(010) Cu2ZnSiO4 surface (C2/m, monoclinic), 7.0 Å thick film by DFT (r2SCAN) -> EA 3.64 eV
(001) BaZnCl4 surface (Pbcn, orthorhombic), 3.4 Å thick film by vdW-DF2 -> EA 3.48 eV
(110) Ra2CaSeO6 surface (Fm-3m, cubic), 11.7 Å thick film by DFT (PBEsol) -> EA 3.38 eV
(110) alpha-Li2O surface, 11.3 Å thick film by DFT (r2SCAN) -> EA 1.13 eV